DFT results

According to r2SCAN, an In atom (bonded to 5 O; 3.85 Å from the defect) at interstitial H (charge -1; as H on metal; nearest metals Ga at 1.7 Å, Zn at 1.7 Å, Zn at 3.4 Å, In at 3.6 Å and Zn at 3.6 Å) in low-density amorphous InGaZnO4 (4.75 g/cm³) (remark: not checked against measurements; a learned potential made the glass; usually not the lowest form at this charge; without the cell's charged background, about 0.2 eV higher per unit of positive charge; with the core hole its sign may differ) has an In 1s binding energy shift in the initial-state approximation, relative to the In mean in the pristine film of -0.57 eV and an initial-state contribution to the In 1s binding energy shift, referenced to the same atom with no defect present of -0.18 eV.